Computed values

| compound | symmetry | experiment | method | cohesive energy by diffusion Monte Carlo [eV per atom] |
|---|---|---|---|---|
| PN$_2$H | P1, No. 1 | - | diffusion Monte Carlo on cohesion (with LDA's fixed nodes) | 4.17 |
| CsSbBr$_6$ | R$\bar{3}$, No. 148 | - | diffusion Monte Carlo on cohesion (with LDA's fixed nodes) | 2.43 |
| RbSb | P2$_1$2$_1$2$_1$, No. 19 | - | diffusion Monte Carlo on cohesion (with LDA's fixed nodes) | 2.27 |
| Si$_3$As$_4$ | P$\bar{4}$3m, No. 215 | - | diffusion Monte Carlo on cohesion (with LDA's fixed nodes) | 3.66 |
| B6P | R-3m | - | diffusion Monte Carlo on cohesion (with LDA's fixed nodes) | 5.96 |
| Al$_3$La$_2$I$_{12}$Br$_3$ | R32, No. 155 | - | diffusion Monte Carlo on cohesion (with LDA's fixed nodes) | 3.27 |
| BeRbCl$_3$ | C2/m, No. 12 | - | diffusion Monte Carlo on cohesion (with LDA's fixed nodes) | 3.67 |
| rock-salt PbTe | Fm$\bar{3}$m, No. 225 | cohesive energy 465 kJ/mol (heats of formation) | diffusion Monte Carlo on cohesion (with LDA's fixed nodes) | 3.25 |